Computed values

Q: What does LDA give for La-substituted m-phase HfO2 (P21/c) with a La cation fraction of 6.25% and a compensating O-vacancy fraction of 1.56% (film constrained in plane to the (001) net of the polar phase, biaxially strained by -2%, own lowest-energy orientation, alloy modeled by one Hf30La2O63 SQS) (remark: not checked against measurements)?
A: The direction-averaged clamped-strain static permittivity is 17.4, the static ε^S_33 in the film frame, long axis along the normal and twofold axis in the plane is 15.2, the ⟨ε_∞⟩ is 5.03, the ε_min^S (static, smallest principal value) is 14.9, the ε_2^S (static, ε_1^S ≤ ε_2^S ≤ ε_3^S, principal values) is 18.2 and the ε_max^S (static, largest principal value) is 19.1.

Task: estimate the HISS + transition-state theory with a kT/h prefactor result for an interfacial Si dangling bond with two Si and one O neighbours at SiO2 on Si0.75Ge0.25(001) coherently strained to Si (0.7 Å into the Si0.75Ge0.25 from interface 2, total charge 0, reaction: Si-H → bare Si + H on a nearby anion) (remark: one path at one site in one model; the same calculation in HSE06 missed its lab check).
Answer: log10 of the zero-point-energy-corrected forward reaction frequency in Hz (s⁻¹) at 125 °C -30.4, log10 of the zero-point-energy-corrected forward reaction frequency in Hz (s⁻¹) at 400 °C -12.5, log10 of the ZPE-corrected reverse rate constant in s⁻¹ at 125 °C 5.5 and log10 of the ZPE-corrected reverse rate constant in s⁻¹ at 400 °C 8.8

Q: What does GGA-PBEsol give for Mn on Mo's site in MoSi2 (I4/mmm) (remark: not checked against measurements; it's magnetic in only some functionals)?
A: The E_f − E_f,min for Mn sites, Mo-rich limit bounded by zero native defect formation energy is 2.61 eV, the E_f − E_f,min for Mn sites, Si-rich limit bounded by zero native defect formation energy is 0.00 eV and the E_f − E_f,min for Mn sites at mid-range chemical potentials is 0.00 eV.

Q: What does r2SCAN+rVV10 give for rutile TiO2 with 2 Al for Ti and 1 O vacancy in 16 formula units (lowest arrangement found, (101) film strained 50% of the way to the lattice of RuO2, space group P1) (remark: not checked against measurements; the rutile cell can't hold a distortion that may lower it; for one orientation of the dopants)?
A: The effective coordination number (ECN) of titanium is 5.6, the maximum titanium offset with respect to its site in the ideal structure is 0.39 angstrom and the maximum oxygen offset with respect to its site in the ideal structure is 0.18 angstrom.

Q: What does RPBE//rev-vdW-DF2 give for the reaction cyclo[C(C(C)(CH3))CCC(CH2)CHCH]* + O* → cyclo[C(C(C)(CH3))CCC(CH)CHCH]* + OH* on Ru(0001) (remark: not checked against measurements)?
A: The reaction energy at infinite separation of the adsorbed species is 1.11 eV.

Q: What does ωB97M-V/SMD//B3LYP-D4 with no outer waters give for aqueous-phase [Y(C6H4O2)(H2O)7]+ (capped square antiprismatic, singlet, ligand bound by 2 phenolic O; ligand, in any protonation state: catecholate)?
A: The HOMO energy is -7.245 eV, the lowest unoccupied molecular orbital (LUMO) energy (state may be diffuse) is 0.435 eV, the continuum solvation energy is -406.2 kJ mol⁻¹ and the magnitude of the dipole moment with the center of mass as origin is 21.03 D.

Q: What does LC-ωPBE-D3(BJ)/SMD//B3LYP-D4 with no outer waters give for the aqueous conversion of [BiF3(H2O)2] (distorted square pyramidal, singlet) to [BiF3(H2O)] (seesaw, singlet) (balanced by liquid water) (remark: not checked against measurements)?
A: The Gibbs energy change under standard-state conditions at 25 °C is -4.6 kJ mol⁻¹.

Q: What does ωB97M-V//ωB97X-D3(BJ) give for the gas-phase dissociative ionization e⁻ + NbF4(NHMe) → NbF3(NHMe)⁺ + F + 2 e⁻ (remark: not checked against measurements)?
A: The thermochemical threshold E_th(0 K) is 12.52 eV.

Task: estimate the DD-RSH-CAM result for the carbon interstitial in GaSb (remark: a lower state may be missing; this method missed its lab check).
Answer: minimum stable charge state -1 e

Task: estimate the HISS result for a pair made of an oxygen vacancy defect and substitutional tin on the gallium site in InGaZnO4 (P2/m, #10) (with an ordered cation distribution, O site with local environment 1 Ga + 3 In, mean neighbour distance 2.15 Å, net spin moment 0 μB when the charge is +3 and 1 μB when it is +2, in a metastable geometry when it is +2) (remark: one charge is never the lowest (negative U); the pair isn't bound at some charges; from an extrapolated curve; such values missed their lab check).
Answer: relaxation energy in charge state +2, from the equilibrium geometry of charge state +3 1.42 eV and S (q = +2, from the q = +3 geometry) 62

Q: What does GGA-PBEsol give for B3-type ZnO with Cd at 8.33% cation-site occupancy (cell and ions relaxed to zero stress, single Zn44Cd4O48 SQS cell) (remark: not checked against measurements)?
A: The unit-cell edge length a is 4.587 angstrom.

Task: estimate the HSE06 on r2SCAN geometries result for a Ga atom (with a share of the trapped electrons; neighbours O at 1.86, 1.87 and 1.99 Å; nearest metal In at 2.79 Å; 1.6 Å from the defect) at an O vacancy (charge 0; the missing O was bonded to 3 In and 1 Ga; nearest metals Ga at 1.6 Å, In at 1.9 Å, In at 2.4 Å, In at 2.5 Å and In at 3.7 Å) in amorphous In-Ga mixed oxide with a molar In-to-Ga ratio of 3:1 (remark: such values missed their lab check; a learned potential made the glass).
Answer: ⁷¹Ga quadrupole coupling constant (C_Q) 20.8 MHz and quadrupolar asymmetry 0.64

Q: What does GGA-PBEsol give for P21/c-phase HfO2 doped with yttrium (6.25% of cations), with oxygen vacancies on 1.56% of oxygen sites for charge compensation and on another 3.12% without compensation (cell and ions relaxed to zero stress, single Hf30Y2O61 SQS cell) (remark: not checked against measurements)?
A: The calculated electronic band gap (counting any defect levels) is 0.90 eV.

Q: What does GGA-PBEsol give for Pca2₁ Hf0.5Zr0.5O2 with 6.25% Ti on the cation sites (film orientation (111), biaxial strain +2%, one Hf15Zr15Ti2O64 SQS, switching path: uniform, via Pbcm, oxygen through the cation planes) (remark: not checked against measurements)?
A: The energy barrier to polarisation reversal, ΔE_b is 158.3 meV per formula unit, the end-point energy difference of the switching path (final minus initial) at fixed dopant arrangement is 3.1 meV per formula unit and the P_sp (half the switching charge along c) is 73.2 μC cm⁻².

Q: What does r2SCAN+rVV10//rev-vdW-DF2 give for solid In2(C2H7N2)2(Me)4 (C2H7N2 has SMILES CN(C)[NH-]) (molecular solid, space group P-1, 1 formula unit in the primitive cell, assumed isostructural with the gallium analog) (remark: the same calculation in rev-vdW-DF2 missed its lab check on differences between like compounds; melting and decomposition are ignored; the real compound may be bridged, and far less volatile)?
A: The vapour pressure at 0 °C expressed as log₁₀(p/Pa) is -2.6, the vapour pressure at 25 °C expressed as log₁₀(p/Pa) is -0.9, the vapour pressure at 50 °C expressed as log₁₀(p/Pa) is 0.5, the vapour pressure at 100 °C expressed as log₁₀(p/Pa) is 2.7 and the sublimation temperature at 1 Torr vapor pressure is 358 K.

Task: estimate the ωB97M-V//ωB97X-D3(BJ) result for removal of one neutral chlorine atom from gaseous ZnCl(OSiH3)⁻ to leave Zn(OSiH3)⁻ (remark: not checked against measurements).
Answer: D(0 K) 3.38 eV